Simulation summary

the reaction 13 Al(CH3CH(CH2)CH3)3(g) + 3 TiCl4(g) → Ti3Al(s) + 12 Al(CH3CH(CH2)CH3)2Cl(g) + 15/2 CH3CH(CH3)CH3(g) + 15/2 CH3C(CH2)CH3(g) / r2SCAN+rVV10//rev-vdW-DF2 (remark: this method missed its lab check, putting depositions too far uphill) / reaction energy (electronic): -0.77 eV / Gibbs reaction energy at 200 °C, all gases at 1 bar each: -9.79 eV / Gibbs reaction energy at 300 °C, all gases at 1 bar each: -11.59 eV / Gibbs reaction energy at 400 °C, all gases at 1 bar each: -13.35 eV
TiReSi (P-62m, hexagonal), after r2SCAN structural relaxation / HSE06 + Boltzmann transport with a constant mean free path (remark: not checked against measurements) / transverse orbital magnetoresistance Δρ/ρ at Bλ = 100 T nm (averaged over three axes): 0.71 % / transverse orbital magnetoresistance Δρ/ρ at Bλ = 1000 T nm (averaged over three axes): 31 % / longitudinal orbital magnetoresistance Δρ/ρ at Bℓ = 100 T nm, averaged over three axes: 0.42 % / longitudinal orbital magnetoresistance Δρ/ρ at Bℓ = 1000 T nm, averaged over three axes: 13 %
elementary step CH₃O* + * → HCHO* + H* on Ir(211) / RPBE//rev-vdW-DF2 (remark: not checked against measurements) / reaction energy with each species adsorbed separately: -0.45 eV
H-covered Cu(111) at a coverage of 18.2 H atoms/nm², starting from the clean surface, 0.66 nm² supercell / r2SCAN+rVV10 / avg. Bader charge of H(ads) (fcc hollow, bound to 3 Cu): -0.27 e / mean length of the bonds from added H in a face-centred cubic (fcc) hollow to its 3 Cu neighbours: 1.684 Å